Computed values

[DFT (r2SCAN)] monoclinic AgTeSe4 (space group P2/c): theoretical band gap = 0.00 eV